Simulation summary

formula & symmetry & method & formation energy [eV/atom] \\
\hline
PtCOI$_2$ & C2/c & r²SCAN+rVV10 & -0.41 \\